When CdFe2O4 (space group Imma) is calculated with SevenNet-l3i5 (machine-learned potential), the shear modulus (VRH average) is 49.55 GPa, the Young's modulus E in the Hill approximation is 134.8 GPa, the ν (Hill average) is 0.360, the polycrystalline longitudinal elastic wave velocity vl is 6.381 km/s, the shear sound speed (polycrystalline) is 2.984 km/s and the Debye temperature from elastic constants is 433.5 K. We ran GW (G0W0@PBEsol) on C7H3F2N (space group P21/m) and found that its calculated Eg is 6.07 eV.